First-principles data

Crystal & Symmetry & Functional & Remark & Result \\
\hline
TiAgAl & P63/mmc & MACE-MPA-0 (machine-learned potential) & - & minimum optical phonon frequency ω$_{min}$ at the Γ point (imaginary modes negative) 71.92 cm^-1 \\
NiFe$_3$ & #194 & MEAM (force field) & not the ground state; without LO-TO splitting & highest optical phonon frequency at Γ 264 cm^-1 \\
AlMgBa & #139 & PET-OMAD-S (machine-learned potential) & without LO-TO splitting & highest optical phonon frequency at Γ 290 cm^-1 \\
Mo$_3$Ta$_2$W & #35 & SevenNet-l3i5 (machine-learned potential) & - & isotropic shear modulus μ (Hill approximation) 41.78 GPa; Young's modulus (Voigt–Reuss–Hill average) 118.6 GPa; Hill-averaged Poisson ratio 0.419; polycrystalline longitudinal elastic wave velocity v$_l$ 4.648 km/s; polycrystalline shear wave velocity 1.736 km/s; Debye temperature derived from elastic moduli 229.8 K \\